Simulation summary

When Ga on N's site in wurtzite GaN in P63mc (charge 0, spin 1, about C3v symmetry, nucleus: Ga with 3 N at 1.92 to 1.94 Å and 1 Ga at 2.30 Å, 2.3 Å from the atom with the most spin, mean of 3 alike) is calculated with r2SCAN on HSE06 geometries (remark: the isotropic part lacks core polarization; in a test radical the isotropic part was over 25% off the all-electron value), the Fermi contact term for ⁶⁹Ga is 241 MHz and the anisotropic part (A∥ − a_iso)/2 of the ⁶⁹Ga hyperfine interaction is 34.3 MHz.

We ran RPBE//rev-vdW-DF2 on the surface reaction CCN(ads) → CN(ads) + C(ads) on Si-terminated MnP-type RhSi(011) (indexed with b < a < c) (remark: not checked against measurements) and found that its reaction energy with each species adsorbed separately is 0.30 eV.

When the band of the symmetric C-H stretch of CH2 bonded to two C (mixed with the symmetric C-H stretch of CH2 bonded to C and Si; one mode per cell) at the reacting site after the step O-H* + Si(nPr)Cl3 → O-Si(nPr)Cl2* + HCl on a-SiO2 (4.1 OH/nm²) (1.5 nm² supercell) is calculated with r2SCAN+rVV10 (remark: such values missed their lab check in r2SCAN+rVV10; one small patch, and a learned potential made the glass; the product may have lower forms), the harmonic frequency ω is 3010 1/cm, the 0→1 transition wavenumber (Morse oscillator estimate) is 2879 1/cm and the harmonic vibrational frequency upon H-to-D isotopic substitution is 2189 1/cm.

When Be incorporated on the Si sublattice in alpha-Si3N4 (Wyckoff position 6c, coordinated by 4 N at an average distance of 1.73 Å) is calculated with DD-RSH-CAM, the full width at half maximum of the emission band at room temperature for electron capture at charge -1 is 0.75 eV.

When [NbOF5]²⁻ in aqueous solution (octahedral, S = 0) is calculated with ωB97M-V/SMD//B3LYP-D4 with 12 explicit outer waters, the net IAO charge on the outer-sphere waters is -0.39 e.

When an adsorbed Ta2 cluster on the basal plane of monolayer 1T-HfS2 (no reaction with the surface) is calculated with rev-vdW-DF2 (remark: the same calculation in r2SCAN+rVV10 missed its lab check; rests on an intact structure that is metastable against reacting with the surface), the energy of the heaped or upright form less the flat-lying form is 1.25 eV.

We ran PBEsol on the band of the skeletal bend at C bonded to four Si (mixed with the motion of the slab's own bonds; one mode per cell) at the reacting site after the step Si2H6(g) → Si2H5* + H* (at the two atoms of one dimer (bare Si and bare C)) on clean (2 × 1) Si(001) surface (2.4 nm² supercell) (remark: not checked against measurements; the product may have lower forms) and found that its IR intensity per cell with the field normal to the surface is 0.0 km/mol.

When N on O's site in amorphous In-Ga-Zn oxide (In:Ga:Zn = 2:2:1) (at an O site originally bonded to In at 2.10 Å, In at 2.11 Å, In at 2.16 Å, In at 2.65 Å) is calculated with HSE06 (relaxed in HSE06) (remark: a learned potential made the glass; not checked against measurements, and a related check on crystals missed; one site in one model), the effective correlation energy U_eff is -0.34 eV.

When the 5-cation-layer free-standing R3 HfO2(111) slab (indexed on a 5.1 × 5.1 × 5.1 Å cell, with 2 H2O taken up on each face per 44 Å² cell, faces named by its polarization as cut) is calculated with r2SCAN+rVV10 (remark: not checked against measurements; the film left that phase as it relaxed, and what it became depends on the search), the layer-resolved ECoN, cation layer 1 from the positive (P+) polar surface is 6.0, the layer-resolved ECoN, cation layer 2 from the positive (P+) polar surface is 6.0, the layer-resolved ECoN, cation layer 3 from the positive (P+) polar surface is 6.1, the layer-resolved ECoN, cation layer 4 from the positive (P+) polar surface is 6.0 and the layer-resolved ECoN, cation layer 5 from the positive (P+) polar surface is 6.0.

We ran r2SCAN with half a core hole on an O atom (neighbours Ga at 1.83 Å (which has 4 O), In at 2.11 Å (6 O), In at 2.18 Å (5 O)) in InGaZnO4 (amorphous) (quenched structure 8, no defects, broadening of 1 eV, energy axis shifted so the ZnO peak matches experiment) (remark: such values missed their lab check; a learned potential made the glass) and found that its photon energy at which the O K-edge absorption cross section first reaches 0.25 Mb is 531.47 eV, its absorption-weighted mean photon energy ⟨E⟩ at the O K edge from 528 to 548 eV is 538.83 eV, its X-ray absorption peak energy Ep (O K edge, 1st of 2 peaks) is 533.5 eV and its photon energy of O K-edge absorption peak 2 of 2 is 537.4 eV.

When the gas-phase reaction SiMe3(iPr-amd) → SiMe3 + iPr-amd (iPr-amd: N,N'-diisopropylacetamidinato) is calculated with a collision-limit estimate on PBE0-D3(BJ) (remark: not checked against measurements), the upper-bound log10 k(p→∞) at 200 °C, with k in s⁻¹ is -19.3, the upper-bound log10 k(p→∞) at 300 °C, with k in s⁻¹ is -12.3 and the upper-bound log10 k(p→∞) at 400 °C, with k in s⁻¹ is -7.4.

When a monolayer of GeS isostructural with SnS (zigzag-direction strain of +2%, laterally clamped, geometry optimization from a polar state) is calculated with r2SCAN+rVV10 (remark: not checked against measurements), the E_VBM(Γ) − E_vac (top side) is -5.340 eV and the conduction-band minimum (CBM) located 0.77 of the way from Γ to Y, measured from the upper-surface vacuum level is -3.289 eV.

When FE o-phase HfO2 (Pca2_1) containing substitutional Y (12.5% of cations, filling adjacent bc cation planes in turn) and compensating O vacancies (3.12% of O sites) (no applied stress or strain, modeled with a Hf28Y4O62 cell) is calculated with PBEsol (remark: not checked against measurements), the average high-frequency dielectric constant ε∞ is 4.98.

When the gas-phase dissociation ZnMe(tBu)⁻ → Zn(tBu)⁻ + CH3 is calculated with ωB97M-V//ωB97X-D3(BJ) (remark: not checked against measurements; more diffuse functions might bind the anion more; the ion is at best metastable), the ΔE of dissociation at 0 K is 1.70 eV.

When the reaction Hf(NEtMe)4 → C12H31HfN4* + H* (by C-H scission; Hf(NEtMe)4 = tetrakis(ethylmethylamido)hafnium) at a full inhibitor layer of acetylacetone (enol) (bound by Hacac → C5H7O2* + ½ H2; 2.7 per nm²) on clean Cu(111) (1.48 nm² supercell, gas pressure 10 Pa) is calculated with transition-state theory on rev-vdW-DF2//r2SCAN+rVV10 (remark: not checked against measurements; the inhibitors move aside, over an unknown barrier; with estimated vibrations), the base-10 logarithm of the unimolecular rate constant from the adsorbed state in s⁻¹ at 250 °C is -2.0.

When indium-doped wurtzite Al0.75Sc0.25N (12.5% of cation sites) (0 GPa, Al30Sc12In6N48 quasirandom supercell, single configuration) is calculated with PBEsol (remark: the same calculation in r2SCAN+rVV10 missed its lab check), the ε∞,⊥ is 5.49 and the high-frequency dielectric constant parallel to the c axis is 5.78.

We ran r2SCAN on HSE06 geometries on As on O's site in α-Al2O3 in R-3c (charge 0, spin 1/2, about C2 symmetry, nucleus: O with 4 Al at 1.80 to 2.17 Å, 2.82 Å from the atom with the most spin, mean of 2 alike) and found that its ¹⁷O CQ is 2.19 MHz and its spin density integrated over the atom's Voronoi cell is 0.012 electrons.

We ran HSE06 on an O vacancy with added NH near the interface of amorphous HfO2 on amorphous In2O3 (1.0 Å into the amorphous HfO2 from interface 1) (remark: one site in one model; the passivant doesn't stay bonded at the defect; this method missed its lab check) and found that its isotropic part of the 14N hyperfine tensor at the atom with the largest spin, charge state +1 is 23.6 MHz.

We ran RPBE ΔSCF on r2SCAN+rVV10 geometries on a Hf atom (bonded to 4 Cl, and to 2 Ni and Si of the surface) of intact adsorbed HfCl4 on bare NiSi(010), in the setting Pnma, whose b is the shortest axis (coverage 0.89 per nm²) (remark: its lab check passed, but had no case like this; the thin slab distorts; the surface is metastable, as it has a lower form; its calibration, in a metal, may not carry over; less sure for a transition metal in a compound) and found that its Hf 4f7/2 core-level binding energy relative to EF (calibrated against one experimental peak) is 16.12 eV.

We ran PBEsol (partly with r2SCAN force constants) + T-matrix and Boltzmann transport on W incorporated on the B sublattice in B1 N1 in F-43m (charge state +1, 2 unpaired electrons, free-carrier scattering neglected, defect concentration 1 × 10²⁰ cm⁻³) (remark: the same calculation in r2SCAN missed its lab check on dopants that give free carriers; the defect's scattering is probably a little low; leaves out scattering by the defect's spin or reorientation; from a small supercell, whose images affect the defect strongly) and found that its kL (T = 200 K) is 300 W/(m K), its kL (T = 400 K) is 281 W/(m K) and its kL (T = 600 K) is 248 W/(m K).

We ran transition-state theory on r2SCAN+rVV10 on a single ruthenium adatom on W(110) whose surface layer is a quarter Ga (remark: not checked against measurements; the added element's arrangement is assumed) and found that its jump rate per path along the easiest diffusion direction at 25 °C is 1.1e-08 s⁻¹, its jump rate per path along the easiest diffusion direction at 100 °C is 0.00012 s⁻¹, its jump rate per path along the easiest diffusion direction at 250 °C is 5.0 s⁻¹ and its jump rate per path along the easiest diffusion direction at 400 °C is 1800 s⁻¹.

When F on C's site at the C core of the basal 90° Shockley partial in SiC in P63mc (4H polytype, Burgers vector 1/3⟨1-100⟩, line along ⟨11-20⟩, glide plane (0001), core structure: glide set, with the double-period reconstruction, one defect per 12.3 Å of line) is calculated with HSE06 on r2SCAN geometries (remark: not checked against measurements), the thermodynamically stable defect charge state at the core, midgap Fermi level is 1 e, the most stable charge state in the bulk with the Fermi level at mid-gap is 1 e, the (+1/-1) transition level above the bulk valence band maximum for the defect at the dislocation core is 2.62 eV, the ε(+3/+1) − E_VBM in the bulk is 1.12 eV, the ε(+1/0) − E_VBM in the bulk is 2.88 eV and the ε(0/-1) − E_VBM in the bulk is 3.02 eV.

When a free-standing 1.14 nm thick (100) film of Rh in Fm-3m (6 atomic layers, with 6.9 O atoms/nm² adsorbed in an ordered layer on the top face) is calculated with RPBE on rescaled r2SCAN geometries (remark: this method missed its lab check on elements' work functions), the work function Φ averaged over both faces is 5.24 eV.

We ran r2SCAN+rVV10//rev-vdW-DF2 on Mo(N(CH3)2)2 adsorbed on Si-terminated tetragonal MoSi2(112) precovered with 14.5 Si per nm² (1.65 nm² surface supercell) (remark: the same calculation in rev-vdW-DF2 missed its lab check on clean surfaces; the surface itself rearranges; the search may have missed a lower arrangement of the layer) and found that its ΔEf [Mo(s), CH4(g), NH3(g), H2(g) reference] is 3.25 eV.

We ran r2SCAN+rVV10 on the ligand transfer F* + Hacac → acac* + HF, which hands acac to a top Al atom (originally bonded to 4 F and 2 O) on amorphous AlOF (1.39 nm² cell) (remark: one site of one small amorphous model; other bonds change too; the product has a lower form; the starting site has a lower form) and found that its ZPE correction to the reaction energy (separated reactants → separated products) is -0.09 eV.

When NO on Al-terminated gamma-TiAl(110) is calculated with rev-vdW-DF2, the adsorption zero-point energy difference, adsorbed minus free state is 0.05 eV, the net adsorbate charge (Bader partitioning of the electron density) is -2.10 e, the Δφ on adsorption at 1.37 nm² per adsorbate is -0.03 eV and the wavenumber of the stiffest harmonic adsorbate mode is 801 1/cm.

We ran r2SCAN with HSE06 band edges on Pt incorporated on the Zr sublattice in O2 Zr1 in P4_2/nmc (remark: spin-orbit coupling matters here, and is left out; less sure for a partly filled d or f shell; an unsure finite-size correction; the carriers may be the host's own; a charge may not be stable; the host's gap may be too narrow) and found that its trap level Et − Ev (+5/+6) is 0.62 eV and its trap depth Ec − Et (+5/+6) is 5.08 eV.

We ran r2SCAN+rVV10 on a perovskite cell of 4 SrTiO3 units with 1 of its strontium atoms replaced by barium ((110) film at -2% biaxial strain, space group Pmm2) (remark: not checked against measurements; for one orientation of the dopants; its symmetry isn't settled) and found that its strain-induced energy change ΔE from the zero-stress state is 55.3 meV per formula unit and its in-plane stress (σxx + σyy)/2 (tensile positive) is -8.0 GPa.

When the dissociation step *SiClCH3 → *CH3 + *SiCl on the (111) facet of Ir is calculated with rev-vdW-DF2 (remark: this method missed its lab check), the transition-state energy relative to the adsorbed reactant is 0.64 eV.

When an O atom (neighbours Ga at 1.83 Å (which has 3 O), Zn at 2.01 Å (4 O), In at 2.23 Å (6 O), Zn at 2.50 Å (5 O); 2.92 Å from the defect) at an O vacancy (charge +1; the missing O was bonded to 1 Ga and 2 Zn; nearest metals Ga at 1.9 Å, Zn at 2.1 Å, Zn at 2.5 Å, Zn at 3.2 Å and Ga at 3.3 Å) in non-crystalline In–Ga–Zn oxide with [In]:[Ga]:[Zn] = 1:1:2 is calculated with LAK on r2SCAN geometries (remark: not checked against measurements; a learned potential made the glass; this form is never the stable one in HSE06), the one-third of the trace of the ¹⁷O hyperfine tensor is -41.2 MHz, the smallest-magnitude principal value of the ¹⁷O hyperfine tensor is -31.2 MHz, the ¹⁷O hyperfine tensor eigenvalue of second-largest magnitude is -31.3 MHz and the largest-magnitude principal value of the ¹⁷O hyperfine tensor is -61.0 MHz.

When H_{i} migration in B2 Zr1 in P6/mmm is calculated with PBEsol on rescaled r2SCAN geometries (remark: not checked against measurements), the Em in the (001) plane (w/o ZPE) is 0.49 eV and the ZPE-corrected (001) in-plane migration barrier (ZPE from r2SCAN) is 0.46 eV.

We ran r2SCAN ΔSCF on a Ga atom (neighbours O at 1.84, 1.84 and 1.87 Å; H at 1.55 Å; nearest metal Ga at 3.11 Å; 1.55 Å from the defect) at interstitial H (charge -1; as H on metal; nearest metals Ga at 1.5 Å, In at 1.9 Å, In at 3.1 Å, Ga at 3.2 Å and Ga at 3.2 Å) in amorphous In-Ga oxide (In:Ga = 1:1) (remark: not checked against measurements; a learned potential made the glass; usually not the lowest form at this charge; without the cell's charged background, about 0.2 eV higher per unit of positive charge) and found that its Ga 2p core-level binding energy shift relative to the Ga average in the defect-free film is -0.25 eV.